First-principles data

When Hf2VAl3 (space group P6_3/mmc) is calculated with r²SCAN, the maximum ρλ over the transport axes is 78.1 ×10⁻¹⁶ Ω m² and the transport spin polarisation is 29 %.
When V4CrRu (space group Cmmm) is calculated with r²SCAN, the maximum ρλ over the transport axes is 12.0 ×10⁻¹⁶ Ω m².
We ran r²SCAN on Mg2CuGa8 (space group P4/mmm) and found that its maximum ρλ over the transport axes is 9.75 ×10⁻¹⁶ Ω m².
We ran r²SCAN on BaAu2Al4 (space group Pnma) and found that its maximum ρλ over the transport axes is 62.1 ×10⁻¹⁶ Ω m².
When Ca3Cd2Tl (space group Cmmm) is calculated with r²SCAN, the maximum ρλ over the transport axes is 13.6 ×10⁻¹⁶ Ω m².
We ran r2SCAN+rVV10 on Ag2SbTe3 (space group Immm) and found that its maximum ρλ over the transport axes is 20.8 ×10⁻¹⁶ Ω m².
When Sc4Rh3Pt (space group R-3m) is calculated with r²SCAN, the maximum ρλ over the transport axes is 11.1 ×10⁻¹⁶ Ω m².
We ran r²SCAN on BaIr2P2 (space group C2/c) and found that its maximum ρλ over the transport axes is 58.7 ×10⁻¹⁶ Ω m².
We ran r²SCAN on YPt7Bi2P2 (space group I4/mmm) and found that its maximum ρλ over the transport axes is 27.2 ×10⁻¹⁶ Ω m².
We ran r²SCAN on YRe4Si2 (space group P4_2/mnm) and found that its maximum ρλ over the transport axes is 21.2 ×10⁻¹⁶ Ω m².
When YAu2Al2 (space group P4/nmm) is calculated with r²SCAN, the maximum ρλ over the transport axes is 18.2 ×10⁻¹⁶ Ω m².
When Y2Mg3Cu (space group P6_3/mmc) is calculated with r²SCAN, the maximum ρλ over the transport axes is 20.9 ×10⁻¹⁶ Ω m².